DFT results

Sr4Ca2Pb2Mg3NiW4O24 [P-1, #2] by r2SCAN => density 7.11 g/cm³, cohesive energy 5.85 eV/atom
malayaite (CaSnSiO5) by r2SCAN => density 4.52 g/cm³, energy above competing phases -3 meV/atom, cohesive energy 5.78 eV/atom [observed: density = 4.3 g/cm³ (malayaite)]
Co8N [Fm-3m, #225] by r2SCAN => density 8.75 g/cm³, energy above competing phases 86 meV/atom, cohesive energy 4.65 eV/atom, states at Fermi level 0.77 per eV per atom
Ba4NiSe3 [I4/mmm] by r²SCAN+rVV10 => density 5.02 g/cm³, energy above competing phases 147 meV/atom, cohesive energy 4.39 eV/atom
O3-LiCrO2 by r²SCAN+U => density 4.33 g/cm³, energy above competing phases -139 meV/atom
ZrZnAl2 [P4/mmm] by r2SCAN => density 5.23 g/cm³, energy above competing phases -15 meV/atom, cohesive energy 4.10 eV/atom, states at Fermi level 0.23 per eV per atom
Li5V4O12F [P21/c] by r²SCAN+rVV10 => density 3.31 g/cm³, energy above competing phases 50 meV/atom, cohesive energy 5.43 eV/atom
Cs3Sn2Cl7 [I4/mmm] by r²SCAN+rVV10 => density 3.44 g/cm³, energy above competing phases 25 meV/atom, cohesive energy 3.32 eV/atom